First-principles data

With r²SCAN, we obtain for Al2 Ga1 Pt4 Y1 in R-3m, No. 166 a shear modulus of 63.7 GPa, a Young's modulus of 167 GPa, a Poisson ratio of 0.31, a density of 12.2 g/cm³, a hydrostatic bulk modulus of 143 GPa and a universal anisotropy index of 0.27.

Calculations on C1 Pd1 V2 in R-3m, No. 166 with r²SCAN yield a shear modulus of 102 GPa, a Young's modulus of 266 GPa, a Poisson ratio of 0.30, a density of 7.78 g/cm³, a hydrostatic bulk modulus of 219 GPa and a universal anisotropy index of 1.0.

Calculations on Mn2Pd4AlSn in R-3m with r²SCAN yield a shear modulus of 44.9 GPa, a Young's modulus of 122 GPa, a Poisson ratio of 0.36, a density of 9.16 g/cm³, a hydrostatic bulk modulus of 145 GPa and a universal anisotropy index of 2.7.

With r²SCAN, we obtain for stibiocolumbite (NbSbO4) a shear modulus of 42.5 GPa, a Young's modulus of 107 GPa, a Poisson ratio of 0.25, a density of 5.66 g/cm³, a hydrostatic bulk modulus of 70.4 GPa and a universal anisotropy index of 0.47. Experimentally, NbSbO4 (Pna21) has a density of 5.728 g/cm³ (stibiocolumbite, calculated from X-ray cell).

Calculations on C8H16Au2N8Pt in P-1, No. 2 with r2SCAN+rVV10 yield a shear modulus of 7.9 GPa, a Young's modulus of 20.6 GPa, a Poisson ratio of 0.30, a density of 3.73 g/cm³, a hydrostatic bulk modulus of 16.6 GPa and a universal anisotropy index of 2.8.

With r²SCAN, we obtain for La2 O10 Te2 W1 in C2/c, No. 15 a shear modulus of 39.5 GPa, a Young's modulus of 103 GPa, a Poisson ratio of 0.30, a density of 6.58 g/cm³, a hydrostatic bulk modulus of 80.8 GPa and a universal anisotropy index of 0.48.

With r²SCAN, we obtain for Al3 Ba1 Fe1 in Pm-3m, No. 221 a shear modulus of 54.6 GPa, a Young's modulus of 124 GPa, a Poisson ratio of 0.14, a density of 4.31 g/cm³, a hydrostatic bulk modulus of 56.6 GPa and a universal anisotropy index of 0.73.

Calculations on Ba2 Br1 O3 Sc1 in P4/nmm, No. 129 with r²SCAN yield a shear modulus of 35.1 GPa, a Young's modulus of 86.5 GPa, a Poisson ratio of 0.23, a density of 5.38 g/cm³, a hydrostatic bulk modulus of 46.7 GPa and a universal anisotropy index of 1.3.